Computed values

compound	space group	system	theory	remark	result
baddeleyite-type hafnia	-	H(i)–Sn(Hf) center, in the q = +1 charge state	r2SCAN	-	Bader charge of O (one atom 1.1 Å from the defect's centre) -1.32 e; Bader charge of O (one atom 2.0 Å from the defect's centre) -1.29 e; Bader charge of O (one atom 2.1 Å from the defect's centre) -1.34 e; Bader charge of O (one atom 2.2 Å from the defect's centre) -1.34 e; Bader charge of O (one atom 2.6 Å from the defect's centre) -1.29 e; Bader charge of Hf (one atom 2.9 Å from the defect's centre) 2.65 e
glassy InGaZnO4	-	O atom (bonded to 3 In and 1 Ga at 2.07 to 2.27 Å), pristine structure from quench run 8	r2SCAN	such values missed their lab check; a learned potential made the glass	quadrupole coupling C_Q of ¹⁷O -2.29 MHz; field-gradient asymmetry η 0.41
sinoite (disilicon dinitride oxide)	-	F(O), energetically preferred configuration in each charge state	DD-r²SCAN	not checked against measurements	relaxation volume (charge -1, Fermi level at the valence band top) -3.5 Å³; relaxation volume (charge -1, Fermi level at the conduction band bottom) -13.6 Å³; slope of the formation energy with tensile biaxial strain in the (001) plane (charge -1, Fermi level at the valence band top) 125 meV/%; slope of the formation energy with tensile strain under uniaxial stress along [100] (charge -1, Fermi level at the valence band top) 85 meV/%
scandium trialuminide	No. 221	Sc(i), displacing one Al atom from its lattice site	LAK + defect scattering theory	not checked against measurements; less reliable, as a host atom has left its site	residual resistivity in the dilute limit 26.9 μΩ cm per at.%
monoclinic P21/c Hf0.5Zr0.5O2 doped with 12.5% Ti on the cation sites	-	εxx = εyy = 0% referred to the polar phase's (001) plane, this phase's own lowest-energy orientation, one SQS realization, Hf14Zr14Ti4O64	r2SCAN	not checked against measurements	mean static permittivity (at fixed strain) 21.8; static permittivity normal to the film (at fixed strain, with its long axis along the film's normal and its twofold axis in the film's plane) 17.3; mean optical permittivity 4.97; lowest principal static permittivity (at fixed strain) 16.7; middle principal static permittivity (at fixed strain) 23.9; highest principal static permittivity (at fixed strain) 24.8
Zn on the Al site at the 180° domain boundary on the (10-10) plane in wurtzite AlN	-	zigzag inversion domain wall IDB*, defect charge -1, one defect in every 93 Å² of wall plane, wall held planar throughout its motion	r²SCAN on r²SCAN+rVV10 geometries	not checked against measurements; uncorrected for its images' field, which can attract the wall	barrier for the wall to step through the defect (easier direction) 3.029 eV; barrier for the wall to step through the defect (harder direction) 3.256 eV; highest overall climb for the wall to pass the defect (easier direction) 3.256 eV; highest overall climb for the wall to pass the defect (harder direction) 3.258 eV
the aqueous cleavage of the Hf-N bond of Hf(NH2)3-NHHf(NH2)3 (a cluster model of a nitrogen-rich nitride of Hf) by HF	-	3 further explicit waters, etchant at 1 mol/L, a path on which the metal first binds the new group	ωB97M-V/C-PCM//B3LYP-D4	this method missed its lab check; the change with temperature is unreliable; the metal has fewer neighbors than in many solids, so may react far more easily than its film; the metal may hold too few waters; ωB97M-V's barriers on metals are below measured ones; forms with a further bridge, which can be much lower, were left out	log10 of the Eyring rate per bond in s⁻¹ (80 °C, 1 mol/L of etchant) 4.4
molybdenum disilicide	No. 139	Fe(Mo)	PBEsol + defect scattering theory	not checked against measurements; only the initial slope, as a whole at.% may add far less; the functionals differ widely	residual resistivity in the dilute limit (averaged over directions) 56.7 μΩ cm per at.%
H-terminated Si(100)-(2×1), one H per surface dimer atom	-	reaction Si-H* + Si2Cl6 → Si-Cl* + SiH(SiCl3)Cl2, lateral cell area: 1.18 nm²	rev-vdW-DF2//r²SCAN+rVV10	r2SCAN+rVV10 missed its lab check on barriers	activation barrier (from the adsorbed state) 1.35 eV; transition-state energy (relative to the separated reactants) 0.89 eV
gas-phase reaction Si(nBu)F3 → SiHF3 + C4H8	-	C4H8: 1-butene	transition-state theory on ωB97M-V//PBE0-D3(BJ)	not checked against measurements	log10 of the high-pressure rate constant in s⁻¹ (200 °C) -23.0; log10 of the high-pressure rate constant in s⁻¹ (300 °C) -16.7; log10 of the high-pressure rate constant in s⁻¹ (400 °C) -12.2
β-Si3N4	P63/m	La on Si's site	r²SCAN with HSE06 band edges	this method missed its lab check on levels	zero phonon line (electron capture at charge 0) 3.78 eV; relaxation energy (electron capture at charge 0) 0.92 eV; mean phonon energy (electron capture at charge 0) 96 meV; lower bound on the Huang Rhys factor (electron capture at charge 0) 9.6; classical barrier to nonradiative capture (electron capture at charge 0) 2.21 eV; emission width at 300 K (electron capture at charge 0) 0.72 eV
CH2CCHCCH adsorbed on the (010) surface of NiSi with mixed Ni/Si termination (lattice parameters b < a < c)	-	-	rev-vdW-DF2	-	zero-point energy change on adsorption 0.1 eV; net Bader charge on the adsorbate -2.65 e; work function change on adsorption (one adsorbate per 1.16 nm²) -0.49 eV; highest harmonic wavenumber of the adsorbate 2982 cm-1
3R-molybdenum disulphide	-	W(i)	r²SCAN+rVV10 with HSE06 band edges	a lower state may be missing; such peaks were too low in GaN	emission peak if radiative (electron capture at charge +2) 0.80 eV
bare CoSi2(111) slab whose topmost trilayer is Si–Co–Si	-	surface Co atom (bonded to 7 Si, and to Si of the adsorbate; 0.5 Å below the adsorbate-free surface's top heavy atom) beside reacted SiH2I2 (split into SiH2 (on Co and Si) and 2 × I (on Co and Si)), adsorbed at an areal density of 0.91/nm²	RPBE ΔSCF on r²SCAN+rVV10 geometries	its lab check passed, but had no case like this; its calibration, in a metal, may not carry over; other products may be lower	core-level Co 2p3/2 binding energy (from the Fermi level, calibrated to one measured line) 778.60 eV
amorphous Al2O3 with 7.2 OH per nm²	-	reaction O-H* + MoO2Cl2 → O-MoO2Cl* + HCl at a full inhibitor layer of aniline (bound by aniline + OH* → C6H6N* + H2O; 4.5 per nm²), less one molecule per cell,, 1.11 nm² cell, gas at 10 Pa	transition-state theory on rev-vdW-DF2//r²SCAN+rVV10	not checked against measurements; a structure isn't fully relaxed; from a constrained structure, not a true saddle; one patch of a glass that a learned potential made; the slab has a lower form; with estimated vibrations	log10 of the net rate per site in s⁻¹, ignoring competing reactions (250 °C) -2.5; log10 of the net rate per site in s⁻¹, ignoring competing reactions (400 °C) -2.2; log10 of the net rate per site in s⁻¹, ignoring competing reactions (550 °C) -2.0
O vacancy near the interface of Hf0.5Zr0.5O2/SiO2 on Si(001)	-	2.6 Å into the amorphous SiO2 from interface 3, the second interface of SiO2 with Hf0.5Zr0.5O2, at a site bonded to 1 Hf + 1 Si	HSE06	one site in one model; this method missed its lab check	transition level above valence band of Si (+2/+1) 0.31 eV; transition level below conduction band of Si (+2/+1) 0.81 eV; transition level above valence band of amorphous Hf0.5Zr0.5O2 (+2/+1) 3.60 eV; transition level below conduction band of amorphous Hf0.5Zr0.5O2 (+2/+1) 1.71 eV; transition level above valence band of amorphous SiO2 (+2/+1) 4.13 eV; transition level below conduction band of amorphous SiO2 (+2/+1) 3.34 eV
(101) face of alpha-cristobalite SiO2 carrying 4.9 hydroxyls per square nanometre as single silanols	-	O atom (in C2H7OSi; bonded to H and Si; accepting an H bond from O, donating an H bond to O) of the adsorbed product of the step O-SiMe2(NMe2)* + H2O → O-SiMe2(OH)* + HNMe2 (earlier: SiMe2(NMe2)2 binds at O-H and loses NMe2 as HNMe2), adsorbed at an areal density of 0.61/nm²	HSE06 ΔSCF on r²SCAN+rVV10 geometries	not checked against measurements; the product may have lower forms	core-level O 1s binding-energy shift (relative to O bonded to 2 H in gaseous H2O) -1.86 eV
WS2 monolayer on a polar CuInP2S6 monolayer	-	2×2 stacked on 1×1, lattice mismatch accommodated by straining the polar layer, polarized away from WS2 with its Cu on the far side	HSE06 on r²SCAN+rVV10 geometries	not checked against measurements	calculated band gap 1.32 eV
gaseous MnOF2	-	name: difluorooxomanganese	ωB97X-D3(BJ)	-	zero-point energy 0.194 eV
the aqueous equilibrium [CeF2(H2O)6]⁺ + F⁻ ⇌ [CeF3(H2O)3] + 3 H2O	-	-	PBE0-D3(BJ)/SMD//B3LYP-D4 with no outer waters	the same calculation in ωB97M-V/SMD missed its lab check; the method's mean absolute error on like measurements is 8.8 log units	log10 of the binding constant at 25 °C 15.2
cleavage of iodine from surface-bound AlI4, with AlI3 and I both staying adsorbed, on Al3Ta(110) terminated by aluminum	-	-	harmonic transition-state theory on r²SCAN+rVV10//rev-vdW-DF2	the same calculation in rev-vdW-DF2 missed its lab check on barriers	log10 of the backward rate constant in s⁻¹ (300 °C, per site at unit coverages) 4.5
gas-phase ion-pair formation e⁻ + GeCl3(NEtMe) → GeCl2(NEtMe)⁺ + Cl⁻ + e⁻	-	-	B2GP-PLYP-D3(BJ)//ωB97X-D3(BJ)	not checked against measurements	thermochemical threshold energy at 0 K 7.47 eV
amorphous phase of In-Ga-Zn-O with 2:1:2 cation stoichiometry	-	O atom (bonded to 1 In and 3 Zn at 1.99 to 2.24 Å), pristine structure from quench run 3	LAK on r²SCAN geometries	such values missed their lab check; a learned potential made the glass	quadrupole coupling C_Q of ¹⁷O -3.33 MHz
reaction [TiO(C3H2O4)(H2O)3] + C3H4O4 ⇌ [Ti(C3H3O4)2(OH)2(H2O)] + H2O in aqueous solution	-	ligand, in any protonation state: malonate	r²SCAN-D4/SMD//B3LYP-D4 with 12 explicit outer waters	not checked against measurements, and ωB97M-V/SMD's mean absolute error on binding constants is 1.8 log units	log10 of the equilibrium constant at 25 °C 1.5